Relaxed structures from a DFT study of the step N-HfCl(NH2)2* + NH3 → N-Hf(NH2)3* + HCl (earlier: HfCl4 binds at N-H and loses Cl as HCl, then NH3 replaces the grafted group's Cl with NH2, releasing HCl (twice)) on β-Si3N4(0001) with 6.0 NH2 and 6.0 NH per nm²

They can include metastable forms, forms that only their symmetry keeps from distorting, and reference structures, such as a clean host or a free molecule. Many lattices were held, and may come from another functional. Learned potentials proposed many of the starting structures, and made any amorphous part.

A slab (50 H, 1 Hf, 72 N and 45 Si atoms), relaxed in r2SCAN+rVV10 with the first 60 atoms held:
168
Lattice="13.1581 0 0 -6.5791 11.3953 0 0 0 21" pbc="T T F"
H 10.907 0.976 4.75
H 6.859 1.361 4.75
H 1.971 1.461 4.75
H 4.328 4.775 4.75
H 0.28 5.159 4.75
H 8.55 5.26 4.75
H -2.251 8.573 4.75
H 6.859 8.958 4.75
H 1.971 9.058 4.75
H 4.546 1.866 5.11
H -0.657 2.727 5.11
H 9.268 3.005 5.109
H -2.033 5.664 5.11
H 5.922 6.525 5.11
H 2.69 6.803 5.109
H 4.546 9.463 5.11
H -0.657 10.323 5.11
H -3.89 10.602 5.109
N 8.772 0 5.947
Si 10.487 0.212 5.947
Si 7.731 1.378 5.947
Si 1.52 2.207 5.947
N -0.203 2.392 5.947
N 4.609 2.426 5.947
N 8.752 2.779 5.947
N 2.193 3.798 5.947
Si 3.908 4.011 5.947
Si 1.152 5.177 5.947
Si 8.099 6.006 5.947
N -1.97 6.225 5.947
N 6.376 6.19 5.947
N 2.173 6.577 5.947
N -4.386 7.597 5.947
Si -2.672 7.809 5.947
Si 7.731 8.975 5.947
Si 1.52 9.804 5.947
N -0.203 9.989 5.947
N 4.609 10.023 5.947
N -4.406 10.375 5.947
N 4.386 0 7.399
N 10.985 1.02 7.399
N 1.97 1.372 7.399
N 6.782 1.406 7.399
Si 5.059 1.591 7.399
Si -1.152 2.42 7.399
Si 9.251 3.586 7.399
N -2.193 3.798 7.399
N 4.406 4.818 7.399
N 0.203 5.205 7.399
N 8.549 5.171 7.399
Si -1.52 5.39 7.399
Si 5.427 6.218 7.399
Si 2.672 7.384 7.399
N 4.386 7.597 7.399
N -2.173 8.617 7.399
N 1.97 8.969 7.399
N 6.782 9.003 7.399
Si 5.059 9.188 7.399
Si -1.152 10.017 7.399
Si -3.908 11.183 7.399
Si 10.489 0.206 8.85
N 4.613 2.412 8.85
N 8.766 2.789 8.841
Si 3.908 3.997 8.847
Si 8.082 6.005 8.846
N 6.357 6.183 8.844
N 2.18 6.59 8.844
Si -2.671 7.804 8.843
Si 7.733 8.978 8.842
Si 1.502 9.807 8.841
N 4.611 10.014 8.84
N -4.402 10.38 8.845
N 8.771 0.002 8.87
Si 7.736 1.389 8.857
Si 1.511 2.205 8.853
N -0.217 2.387 8.851
N 2.189 3.797 8.866
Si 1.159 5.188 8.85
N -1.958 6.22 8.851
N 8.77 7.593 8.862
N -0.222 9.981 8.866
N 10.988 1.007 10.306
N 1.975 1.379 10.308
N 6.798 1.408 10.315
Si 5.074 1.573 10.306
Si -1.153 2.407 10.319
Si 9.266 3.606 10.291
N 4.386 4.809 10.297
N 0.224 5.23 10.308
N 8.534 5.169 10.293
Si -1.492 5.403 10.317
Si 5.405 6.197 10.299
Si 2.664 7.402 10.303
N -2.215 8.625 10.3
N 1.986 8.985 10.285
N 6.77 8.963 10.276
Si 5.062 9.175 10.287
Si -3.902 11.186 10.303
N -2.174 3.811 10.406
N 4.38 7.59 10.404
Si -1.147 10.001 10.369
N -2.188 11.386 10.374
N -0.149 2.411 11.715
N 4.566 2.447 11.683
N 8.773 2.742 11.667
N 6.397 6.174 11.691
N -1.99 6.289 11.705
N 2.172 6.55 11.71
Si -2.738 7.81 11.714
Si 7.693 8.956 11.735
Si 1.485 9.836 11.705
N 4.571 10.064 11.669
N -4.461 10.334 11.682
Si 10.454 0.23 11.762
Si 7.727 1.397 11.787
Si 1.555 2.223 11.759
Si 3.907 4.011 11.761
Si 1.149 5.172 11.772
Si 8.095 5.982 11.751
N -0.199 9.93 11.782
N 8.75 0.004 11.892
N 2.202 3.812 11.876
N 8.721 7.58 11.862
H 2.964 6.435 12.347
H 9.52 2.704 12.36
H -0.478 3.132 12.362
H -2.297 5.658 12.442
H 6.056 6.846 12.377
H 4.374 9.432 12.435
H -4.63 11.016 12.439
H 4.909 1.989 12.527
H -2.973 9.627 12.95
H 1.777 7.996 13.132
N 10.868 1.096 13.185
N 1.948 1.298 13.185
N 6.826 1.531 13.235
N 4.333 4.893 13.186
N 0.173 5.074 13.192
N 8.673 5.191 13.174
N -2.413 8.787 13.155
N 6.722 8.923 13.173
N 1.774 9.012 13.234
H 8.421 4.221 13.307
H 5.309 5.1 13.342
H 11.819 1.373 13.37
H 6.192 9.762 13.372
H 2.915 1.294 13.492
H -0.231 5.954 13.521
H 6.612 2.462 13.565
H 2.551 9.31 13.81
H -2.887 8.343 13.939
Hf -0.448 9.627 13.934
H 7.064 0.9 14.008
H 10.306 0.962 14.012
H 1.345 1.484 13.977
H 3.872 4.578 14.029
H 0.704 4.673 13.958
H 8.571 5.72 14.03
H 7.242 8.639 13.994
N -0.441 7.706 14.77
H -2.913 10.758 14.78
N -1.908 10.88 14.771
H -1.267 7.226 15.111
N 0.77 10.739 15.258
H 4.887 0.279 15.361
H 0.311 7.473 15.411
H 1.772 10.652 15.381
H 0.404 11.174 16.098

A slab (50 H, 1 Hf, 72 N and 45 Si atoms), relaxed in rev-vdW-DF2 with the first 60 atoms held:
168
Lattice="13.1581 0 0 -6.5791 11.3953 0 0 0 21" pbc="T T F"
H 10.907 0.976 4.75
H 6.859 1.361 4.75
H 1.971 1.461 4.75
H 4.328 4.775 4.75
H 0.28 5.159 4.75
H 8.55 5.26 4.75
H -2.251 8.573 4.75
H 6.859 8.958 4.75
H 1.971 9.058 4.75
H 4.546 1.866 5.11
H -0.657 2.727 5.11
H 9.268 3.005 5.109
H -2.033 5.664 5.11
H 5.922 6.525 5.11
H 2.69 6.803 5.109
H 4.546 9.463 5.11
H -0.657 10.323 5.11
H -3.89 10.602 5.109
N 8.772 0 5.947
Si 10.487 0.212 5.947
Si 7.731 1.378 5.947
Si 1.52 2.207 5.947
N -0.203 2.392 5.947
N 4.609 2.426 5.947
N 8.752 2.779 5.947
N 2.193 3.798 5.947
Si 3.908 4.011 5.947
Si 1.152 5.177 5.947
Si 8.099 6.006 5.947
N -1.97 6.225 5.947
N 6.376 6.19 5.947
N 2.173 6.577 5.947
N -4.386 7.597 5.947
Si -2.672 7.809 5.947
Si 7.731 8.975 5.947
Si 1.52 9.804 5.947
N -0.203 9.989 5.947
N 4.609 10.023 5.947
N -4.406 10.375 5.947
N 4.386 0 7.399
N 10.985 1.02 7.399
N 1.97 1.372 7.399
N 6.782 1.406 7.399
Si 5.059 1.591 7.399
Si -1.152 2.42 7.399
Si 9.251 3.586 7.399
N -2.193 3.798 7.399
N 4.406 4.818 7.399
N 0.203 5.205 7.399
N 8.549 5.171 7.399
Si -1.52 5.39 7.399
Si 5.427 6.218 7.399
Si 2.672 7.384 7.399
N 4.386 7.597 7.399
N -2.173 8.617 7.399
N 1.97 8.969 7.399
N 6.782 9.003 7.399
Si 5.059 9.188 7.399
Si -1.152 10.017 7.399
Si -3.908 11.183 7.399
N 8.77 0.002 8.89
Si 10.491 0.213 8.865
Si 7.727 1.388 8.874
Si 1.516 2.199 8.869
N -0.215 2.388 8.862
N 4.611 2.412 8.862
N 8.768 2.786 8.854
N 2.189 3.797 8.884
Si 3.911 4.005 8.863
Si 1.153 5.187 8.866
Si 8.087 6 8.862
N -1.959 6.219 8.863
N 6.358 6.184 8.857
N 2.18 6.59 8.857
N 8.77 7.592 8.882
Si -2.668 7.811 8.86
Si 7.726 8.976 8.857
Si 1.505 9.802 8.857
N -0.223 9.981 8.881
N 4.609 10.014 8.851
N -4.403 10.379 8.857
N 10.995 1.006 10.335
N 1.975 1.376 10.336
N 6.793 1.412 10.347
Si 5.062 1.579 10.333
Si -1.141 2.41 10.345
Si 9.267 3.596 10.317
N 4.388 4.811 10.325
N 0.223 5.236 10.336
N 8.531 5.163 10.322
Si -1.498 5.41 10.343
Si 5.415 6.2 10.325
Si 2.662 7.393 10.33
N -2.211 8.625 10.329
N 1.983 8.983 10.315
N 6.767 8.965 10.303
Si 5.055 9.182 10.311
Si -3.904 11.176 10.328
N -2.172 3.81 10.429
N 4.38 7.591 10.429
Si -1.138 10.003 10.399
N -2.189 11.384 10.392
N 4.554 2.435 11.733
N 8.784 2.743 11.715
N 6.393 6.176 11.739
Si 1.486 9.83 11.75
N 4.569 10.059 11.714
N -4.457 10.335 11.729
Si 10.458 0.237 11.804
Si 7.719 1.401 11.83
Si 1.564 2.219 11.802
N -0.149 2.413 11.761
Si 3.915 4.016 11.805
Si 1.14 5.175 11.816
Si 8.098 5.973 11.795
N -1.988 6.284 11.75
N 2.178 6.555 11.76
Si -2.733 7.816 11.757
Si 7.683 8.958 11.778
N -0.206 9.933 11.837
N 8.749 0.005 11.942
N 2.204 3.816 11.921
N 8.72 7.579 11.908
H 9.559 2.673 12.391
H -0.474 3.157 12.401
H 2.989 6.417 12.387
H 6.059 6.879 12.414
H -2.321 5.643 12.483
H 4.336 9.406 12.467
H -4.624 11.036 12.486
H 5.006 2.017 12.564
H -2.987 9.644 12.994
N 10.871 1.127 13.232
N 1.961 1.285 13.238
N 4.334 4.914 13.237
N 0.156 5.061 13.244
N 8.698 5.184 13.225
H 1.791 7.966 13.157
N -2.418 8.8 13.212
N 6.703 8.909 13.226
N 6.796 1.567 13.283
H 8.476 4.196 13.349
N 1.777 8.991 13.287
H 11.835 1.405 13.401
H 5.318 5.136 13.387
H 6.155 9.747 13.426
H 2.937 1.31 13.549
H 6.718 2.521 13.641
H -0.258 5.943 13.587
H 2.564 9.283 13.868
H 7.022 0.905 14.049
H 1.342 1.463 14.032
H 0.7 4.654 14.011
H -2.911 8.343 13.99
Hf -0.442 9.613 14.004
H 10.333 0.945 14.077
H 3.88 4.58 14.089
H 8.579 5.711 14.092
H 7.235 8.63 14.053
N -0.446 7.682 14.842
H -2.911 10.742 14.868
N -1.895 10.85 14.885
H -1.284 7.249 15.239
N 0.79 10.759 15.298
H 1.806 10.694 15.392
H 4.898 0.245 15.497
H 0.329 7.436 15.467
H 0.438 11.203 16.15

A slab (50 H, 1 Hf, 72 N and 45 Si atoms), relaxed in PBEsol with the first 60 atoms held:
168
Lattice="13.1581 0 0 -6.5791 11.3953 0 0 0 21" pbc="T T F"
H 10.907 0.976 4.75
H 6.859 1.361 4.75
H 1.971 1.461 4.75
H 4.328 4.775 4.75
H 0.28 5.159 4.75
H 8.55 5.26 4.75
H -2.251 8.573 4.75
H 6.859 8.958 4.75
H 1.971 9.058 4.75
H 4.546 1.866 5.11
H -0.657 2.727 5.11
H 9.268 3.005 5.109
H -2.033 5.664 5.11
H 5.922 6.525 5.11
H 2.69 6.803 5.109
H 4.546 9.463 5.11
H -0.657 10.323 5.11
H -3.89 10.602 5.109
N 8.772 0 5.947
Si 10.487 0.212 5.947
Si 7.731 1.378 5.947
Si 1.52 2.207 5.947
N -0.203 2.392 5.947
N 4.609 2.426 5.947
N 8.752 2.779 5.947
N 2.193 3.798 5.947
Si 3.908 4.011 5.947
Si 1.152 5.177 5.947
Si 8.099 6.006 5.947
N -1.97 6.225 5.947
N 6.376 6.19 5.947
N 2.173 6.577 5.947
N -4.386 7.597 5.947
Si -2.672 7.809 5.947
Si 7.731 8.975 5.947
Si 1.52 9.804 5.947
N -0.203 9.989 5.947
N 4.609 10.023 5.947
N -4.406 10.375 5.947
N 4.386 0 7.399
N 10.985 1.02 7.399
N 1.97 1.372 7.399
N 6.782 1.406 7.399
Si 5.059 1.591 7.399
Si -1.152 2.42 7.399
Si 9.251 3.586 7.399
N -2.193 3.798 7.399
N 4.406 4.818 7.399
N 0.203 5.205 7.399
N 8.549 5.171 7.399
Si -1.52 5.39 7.399
Si 5.427 6.218 7.399
Si 2.672 7.384 7.399
N 4.386 7.597 7.399
N -2.173 8.617 7.399
N 1.97 8.969 7.399
N 6.782 9.003 7.399
Si 5.059 9.188 7.399
Si -1.152 10.017 7.399
Si -3.908 11.183 7.399
N 8.767 2.783 8.849
N 4.606 10.016 8.844
N 8.771 0.002 8.891
Si 10.49 0.213 8.858
Si 7.726 1.386 8.87
Si 1.519 2.202 8.862
N -0.212 2.39 8.856
N 4.608 2.415 8.856
N 2.19 3.799 8.881
Si 3.91 4.007 8.857
Si 1.153 5.186 8.86
Si 8.087 5.999 8.857
N -1.962 6.219 8.857
N 6.36 6.189 8.852
N 2.18 6.588 8.853
N 8.769 7.591 8.88
Si -2.67 7.809 8.853
Si 7.727 8.975 8.851
Si 1.507 9.802 8.852
N -0.219 9.983 8.873
N -4.403 10.376 8.85
N 11.005 1.005 10.322
N 1.979 1.373 10.321
N 6.786 1.412 10.336
Si 5.052 1.582 10.326
Si -1.137 2.415 10.335
Si 9.267 3.59 10.311
N 4.392 4.818 10.312
N 0.218 5.238 10.324
N 8.525 5.155 10.311
Si -1.503 5.408 10.334
Si 5.417 6.208 10.318
Si 2.664 7.388 10.322
N -2.206 8.628 10.313
N 1.98 8.977 10.306
N 6.764 8.98 10.292
Si 5.051 9.184 10.3
Si -3.901 11.172 10.317
N -2.173 3.808 10.421
N 4.38 7.595 10.421
Si -1.14 10.009 10.382
N -2.19 11.385 10.373
N 4.55 2.431 11.731
N 8.795 2.728 11.711
N 6.398 6.207 11.73
N -2.005 6.28 11.733
Si -2.733 7.817 11.735
Si 1.481 9.832 11.732
N 4.545 10.051 11.704
N -4.446 10.336 11.722
Si 10.45 0.238 11.778
Si 7.713 1.396 11.811
Si 1.57 2.219 11.78
N -0.143 2.429 11.751
Si 3.914 4.013 11.783
Si 1.14 5.172 11.796
Si 8.103 5.985 11.774
N 2.185 6.55 11.755
Si 7.689 8.964 11.759
N -0.21 9.942 11.818
N 8.746 0.003 11.933
N 2.206 3.814 11.906
N 8.722 7.589 11.892
H 9.608 2.574 12.339
H -0.428 3.229 12.353
H -2.398 5.642 12.444
H 3.016 6.354 12.351
H 6.114 6.983 12.356
H 4.179 9.38 12.387
H 5.136 2.083 12.528
H -4.627 11.064 12.465
H -2.995 9.645 12.938
H 1.806 7.934 13.042
N 10.884 1.171 13.163
N 1.977 1.268 13.196
H 11.849 1.503 13.227
N 6.764 1.592 13.247
H 8.572 4.145 13.166
N 0.145 5.047 13.208
N 4.343 4.953 13.175
H 5.323 5.25 13.22
N 8.72 5.16 13.165
N -2.414 8.807 13.175
N 6.674 8.897 13.169
N 1.764 8.956 13.242
H 6.023 9.68 13.268
H 2.963 1.323 13.478
H -0.284 5.93 13.553
H 6.869 2.523 13.656
H 2.532 9.235 13.854
H 6.923 0.866 13.982
H 1.374 1.447 14.001
H 0.692 4.646 13.975
H -2.904 8.355 13.957
H 7.182 8.72 14.038
Hf -0.437 9.56 13.959
H 10.439 0.962 14.055
H 3.987 4.602 14.065
H 8.531 5.59 14.07
N -0.414 7.621 14.762
H -2.886 10.682 14.842
N -1.869 10.73 14.93
N 0.775 10.773 15.193
H 1.796 10.764 15.244
H -1.212 7.263 15.297
H 0.423 7.353 15.29
H 4.925 0.093 15.581
H 0.434 11.224 16.045
